Relaxed structures from a DFT study of these cases:
- the reaction Cd* + F* + CH3OH(g) → Cd(OCH3)* + HF(g) at a top Cd atom (originally bonded to 7 F) on CdF2(111)
- the reaction Cd(OCH3)* + F* → Cd vacancy + CdF(OCH3)(g) at a top Cd atom (originally bonded to 7 F) on CdF2(111)
- the reaction Cd* + 2 F* → Cd vacancy + CdF2(g) at a top Cd atom (originally bonded to 7 F) on CdF2(111)
- the reaction Cd* + 2 F* + CH3OH(g) → Cd vacancy + CdF(OCH3)(g) + HF(g) at a top Cd atom (originally bonded to 7 F) on CdF2(111)
- the etch reaction CdF2(s) + CH3OH(g) → CdF(OCH3)(g) + HF(g) of bulk CdF2 (Fm-3m)
- the reaction Cd* + F* + Si(CH3)3(OCH3)(g) → Cd(OCH3)* + SiF(CH3)3(g) at a top Cd atom (originally bonded to 7 F) on CdF2(111)
- the reaction Cd* + 2 F* + Si(CH3)3(OCH3)(g) → Cd vacancy + CdF(OCH3)(g) + SiF(CH3)3(g) at a top Cd atom (originally bonded to 7 F) on CdF2(111)
- a top Cd atom (originally bonded to 7 F) carrying 1 OCH3 (the surface has 1 F fewer) on CdF2(111)

They can include metastable forms and reference structures, such as a clean host or a free molecule. Learned potentials proposed many of the starting structures, and made any amorphous part.

A slab (1 C, 36 Cd, 71 F, 3 H and 1 O atoms), relaxed in r2SCAN+rVV10 with the first 24 atoms held:
112
Lattice="13.1402 0 0 6.5701 11.3798 0 0 0 27.5" pbc="T T F"
F 0 -0.001 6.001
F 6.57 0 6.001
F 3.285 1.897 6.001
F 9.856 1.896 6
F 6.569 3.794 6.001
F 13.14 3.795 6.001
F 3.284 5.689 6.001
F 9.854 5.689 6.001
F 6.571 7.588 6.001
F 13.14 7.586 6.001
F 9.855 9.484 6
F 16.425 9.484 6.001
Cd 2.191 0 6.79
Cd 8.761 0 6.79
Cd 5.476 1.897 6.79
Cd 12.045 1.897 6.79
Cd 2.19 3.793 6.79
Cd 8.761 3.793 6.791
Cd 5.476 5.689 6.791
Cd 12.046 5.69 6.79
Cd 8.76 7.586 6.79
Cd 15.331 7.586 6.79
Cd 5.476 9.483 6.79
Cd 12.046 9.483 6.789
F 4.379 0.002 7.567
F 1.094 1.895 7.563
F 7.668 1.897 7.567
F 4.382 3.793 7.565
F 10.953 3.794 7.567
F 7.667 5.69 7.568
F 14.235 5.691 7.565
F 4.379 7.584 7.566
F 10.949 7.588 7.567
F 7.666 9.482 7.568
F 14.235 9.485 7.567
F 17.519 11.378 7.568
F 8.76 0.001 9.121
F 5.48 1.896 9.116
F 12.043 1.894 9.116
F 2.19 3.793 9.111
F 8.768 3.793 9.117
F 5.479 5.69 9.116
F 12.044 5.692 9.117
F 8.761 7.586 9.122
F 15.329 7.59 9.116
F 5.471 9.475 9.115
F 12.042 9.49 9.115
F 8.759 11.377 9.116
Cd 4.378 0.005 9.896
Cd 1.093 1.893 9.885
Cd 7.669 1.897 9.894
Cd 4.384 3.793 9.885
Cd 10.956 3.793 9.897
Cd 7.669 5.689 9.894
Cd 14.234 5.693 9.884
Cd 4.378 7.582 9.896
Cd 10.949 7.59 9.894
Cd 7.664 9.48 9.893
Cd 14.232 9.486 9.893
Cd 17.519 11.376 9.893
F 6.566 0.003 10.676
F 3.284 1.9 10.664
F 9.86 1.899 10.677
F 6.582 3.794 10.664
F 13.144 3.792 10.664
F 3.285 5.687 10.663
F 9.86 5.687 10.676
F 6.567 7.584 10.675
F 13.134 7.598 10.663
F 9.856 9.489 10.675
F 16.425 9.478 10.674
F 6.563 11.369 10.662
F 4.369 0.02 12.231
F 1.088 1.881 12.195
F 7.669 1.897 12.223
F 4.395 3.792 12.195
F 10.975 3.794 12.232
F 7.669 5.69 12.223
F 14.228 5.704 12.193
F 4.369 7.568 12.23
F 10.948 7.591 12.222
F 7.663 9.48 12.221
F 14.233 9.487 12.223
F 17.518 11.374 12.222
Cd 6.566 0.009 12.999
Cd 3.273 1.917 12.996
Cd 9.865 1.895 12.999
Cd 6.576 3.793 12.99
Cd 13.165 3.793 12.996
Cd 3.274 5.669 12.995
Cd 9.865 5.691 12.999
Cd 6.566 7.579 12.998
Cd 13.137 7.592 12.99
Cd 9.85 9.492 12.999
Cd 16.42 9.475 12.998
Cd 6.566 11.374 12.99
F 2.176 0 13.798
F 8.76 0.001 13.786
F 5.482 1.91 13.798
F 12.053 1.883 13.797
F 8.774 3.794 13.781
F 5.48 5.676 13.796
F 12.055 5.704 13.797
F 8.76 7.588 13.786
F 15.317 7.584 13.796
F 5.47 9.472 13.782
F 12.039 9.495 13.781
O 15.328 3.793 13.908
C 15.329 3.801 15.342
H 14.816 2.917 15.735
H 3.214 3.803 15.729
H 14.818 4.692 15.725

A slab (1 C, 36 Cd, 71 F, 3 H and 1 O atoms), relaxed in r2SCAN+rVV10 with the first 24 atoms held:
112
Lattice="13.1402 0 0 6.5701 11.3798 0 0 0 27.5" pbc="T T F"
F 0 -0.001 6.001
F 6.57 0 6.001
F 3.285 1.897 6.001
F 9.856 1.896 6
F 6.569 3.794 6.001
F 13.14 3.795 6.001
F 3.284 5.689 6.001
F 9.854 5.689 6.001
F 6.571 7.588 6.001
F 13.14 7.586 6.001
F 9.855 9.484 6
F 16.425 9.484 6.001
Cd 2.191 0 6.79
Cd 8.761 0 6.79
Cd 5.476 1.897 6.79
Cd 12.045 1.897 6.79
Cd 2.19 3.793 6.79
Cd 8.761 3.793 6.791
Cd 5.476 5.689 6.791
Cd 12.046 5.69 6.79
Cd 8.76 7.586 6.79
Cd 15.331 7.586 6.79
Cd 5.476 9.483 6.79
Cd 12.046 9.483 6.789
F 4.379 0.002 7.566
F 1.094 1.895 7.563
F 7.668 1.896 7.567
F 4.382 3.793 7.565
F 10.953 3.793 7.567
F 7.667 5.69 7.568
F 14.235 5.692 7.564
F 4.379 7.584 7.566
F 10.949 7.588 7.567
F 7.666 9.481 7.568
F 14.235 9.485 7.567
F 17.519 11.379 7.568
F 8.761 0 9.121
F 5.479 1.896 9.116
F 12.044 1.894 9.116
F 2.19 3.793 9.11
F 8.769 3.793 9.115
F 5.479 5.69 9.116
F 12.043 5.693 9.116
F 8.761 7.586 9.122
F 15.329 7.59 9.116
F 5.471 9.476 9.115
F 12.041 9.49 9.115
F 8.759 11.377 9.116
Cd 4.378 0.005 9.896
Cd 1.094 1.894 9.885
Cd 7.67 1.897 9.893
Cd 4.384 3.793 9.885
Cd 10.956 3.793 9.896
Cd 7.669 5.689 9.894
Cd 14.234 5.693 9.885
Cd 4.378 7.581 9.896
Cd 10.949 7.59 9.894
Cd 7.662 9.48 9.894
Cd 14.233 9.486 9.894
Cd 17.52 11.376 9.894
F 6.566 0.002 10.675
F 3.284 1.9 10.664
F 9.861 1.899 10.675
F 6.584 3.793 10.662
F 13.144 3.794 10.664
F 3.283 5.686 10.664
F 9.86 5.687 10.675
F 6.566 7.584 10.675
F 13.134 7.597 10.663
F 9.855 9.488 10.675
F 16.426 9.478 10.675
F 6.564 11.369 10.663
F 4.369 0.021 12.23
F 1.087 1.883 12.194
F 7.671 1.897 12.221
F 4.399 3.793 12.193
F 10.974 3.793 12.231
F 7.67 5.689 12.222
F 14.227 5.704 12.195
F 4.368 7.566 12.231
F 10.948 7.591 12.222
F 7.663 9.479 12.222
F 14.233 9.487 12.221
F 17.518 11.375 12.221
Cd 6.567 0.009 12.998
Cd 3.274 1.918 12.995
Cd 9.865 1.895 12.998
Cd 6.578 3.793 12.99
Cd 13.164 3.794 12.996
Cd 3.274 5.669 12.995
Cd 9.865 5.691 12.999
Cd 6.566 7.578 12.999
Cd 13.137 7.593 12.991
Cd 9.85 9.491 12.998
Cd 16.42 9.475 12.999
Cd 6.567 11.374 12.99
F 2.175 0.001 13.797
F 8.76 0 13.786
F 5.484 1.91 13.797
F 12.053 1.883 13.797
F 8.773 3.793 13.782
F 5.482 5.677 13.798
F 12.054 5.703 13.798
F 8.76 7.586 13.786
F 15.315 7.587 13.797
F 5.469 9.472 13.781
F 12.039 9.494 13.781
O 2.192 3.793 13.907
C 2.201 3.795 15.341
H 1.7 2.904 15.734
H 3.228 3.806 15.722
H 14.823 4.678 15.731

A molecule (1 C, 1 Cd, 1 F, 3 H and 1 O atoms), relaxed in r2SCAN+rVV10:
7
pbc="F F F"
Cd -0.955 1.371 -0.718
F -2.408 2.619 -0.927
O 0.585 0.168 -0.635
C 0.66 -0.826 0.368
H -0.167 -1.545 0.322
H 1.59 -1.38 0.208
H 0.694 -0.407 1.382
